r²SCAN run on cesium hexafluoroiodate(V) (R-3, No. 148), (11-20) face, 16.2 Å thick film finished: surface energy σ = -0.06 J/m²
PBEsol run on (110)-oriented half-Heusler YbPtSb surface, 6.9 Å thick film finished: surface energy σ = 1.08 J/m²
HSE06 run on Sr2NiCuP2 (P-6m2), (11-20) surface, 7.9 Å film (remark: doubtful: it includes the strain energy of another functional's geometry) finished: surface energy σ = 0.99 J/m²
HSE06 run on (110)-oriented ZrPd2In surface (P4/mmm, No. 123), 9.6 Å thick film (remark: doubtful: it includes the strain energy of another functional's geometry) finished: surface energy σ = 1.12 J/m²
HSE06 run on MgZr2Au3 (P4/mmm), (101) surface, 11.9 Å film (remark: doubtful: it includes the strain energy of another functional's geometry) finished: surface energy σ = 1.57 J/m²
r²SCAN+SOC run on (0001)-oriented AgCu8 surface (R-3, No. 148), 12.5 Å thick film (remark: doubtful: it includes the strain energy of another functional's geometry) finished: surface energy σ = 1.63 J/m²
r²SCAN+D3(BJ) run on Ag3Al (C2/c), (001) surface, 4.7 Å film finished: surface energy σ = 1.18 J/m²
r²SCAN run on (11-20)-oriented HfCuZn surface (P-6m2, No. 187), 8.6 Å thick film finished: surface energy σ = 1.96 J/m²
PBEsol run on (11-20)-oriented ordered Cd0.5Hg0.5S surface (P3m1, No. 156), 4.1 Å thick film finished: surface energy σ = 0.26 J/m²
LDA run on UFe2Si2 (I4/mmm), (100) surface, 3.9 Å film (remark: doubtful: it includes the strain energy of another functional's geometry) finished: surface energy σ = 2.01 J/m²
PBEsol run on Ag2GeTe3 (Cmc21), (110) surface, 13.2 Å film finished: surface energy σ = 0.24 J/m²
r²SCAN run on (110)-oriented Ca5Ag surface (P4/mmm, No. 123), 10.6 Å thick film finished: surface energy σ = 0.54 J/m²